First-principles data

α-PbO2-type SnO2 (Pbcn), Ag substituting for Sn, 1 in 8 by r2SCAN → substitutional energy 7.18 eV
tetragonal ordered In0.8Al0.2P0.2As0.8 (I-4m2), tin dopant on an indium site (Sn_In) (next to 2 As and 2 P), site fraction 1/12 by AM05 (remark: doubtful: it includes the strain energy of another functional's geometry) → substitutional energy 0.98 eV
hexagonal Ti2TaZn6 (P6/mmm) by HLE17 → N(E) within ~0.4 eV of E_F 0.833 states/eV per atom
Ta2GaC MAX phase, chlorine dopant on a carbon site (Cl_C), site fraction 1/8 by MS-B86bl → N(E) within ~0.4 eV of E_F 0.362 states/eV per atom
hexagonal KZnP (P63/mmc), arsenic dopant on a phosphorus site (As_P), site fraction 1/8 by PET-MAD-S 1.6+D3(BJ) (machine-learned potential) → substitutional energy 0.02 eV
monoclinic BaSrY2O5 (Cm) by HSE06 (remark: doubtful: it includes the strain energy of another functional's geometry) → mixing enthalpy with respect to C2/m Ba2Y2O5 and C2/m Sr2Y2O5 7.003 meV per atom
Mg3Cd4Se2Te5 (P1), Ga substituting for Cd (site 1 of 4), 1 in 8 by r2SCAN → calculated maximum bandgap in the neighbourhood of the Fermi energy 1.375 eV, calculated HOMO-LUMO energy gap ΔE_HL 0.000 eV
trigonal YScN2 (P-3m1), neutral vacant yttrium site (Va_Y) (site 1 of 2), supercell size: 48 atoms, reference: pure elements by r2SCAN → formation energy E_f 9.31 eV